Computed values

When loss of the cyclic CCH2CH2CHCHCH2CH2CH ligand from adsorbed Rh(cyclo-CCH2CH2CHCHCH2CH2CH) to the Rh(100) surface, leaving Rh* is calculated with rev-vdW-DF2 (remark: this method missed its lab check), the barrier height from the adsorbed reactant to the transition state is 1.16 eV.

When the aqueous In(OH)2(H2O)-PH2 + HF reaction (In–P cleavage, InP cluster model) (1 further explicit water, [etchant] = 1 M, path with the metal binding the incoming group first) is calculated with ωB97M-V/C-PCM//B3LYP-D4 (remark: this method missed its lab check; includes the metal's uptake of water; the metal may hold too few waters), the complexation free energy at 25 °C (reactant complex minus separated reactants) is -18.9 kJ mol⁻¹, the ΔG‡ of the first step (H transfer) measured from the separated reactants at 25 °C is 65.3 kJ mol⁻¹, the G(INT1) − G(separated reactants), intact bond, metal with no new group other than water, 25 °C is 27.7 kJ mol⁻¹, the Gibbs free energy of TS2 (In–F bond formation) relative to the separated reactants at 25 °C is 59.7 kJ mol⁻¹, the ΔG of the second intermediate vs. separated reactants (bond intact, new ligand other than H2O on the metal, 25 °C) is -1.6 kJ mol⁻¹ and the Gibbs free energy of TS3 (In-P bond cleavage) relative to the separated reactants at 25 °C is 1.4 kJ mol⁻¹.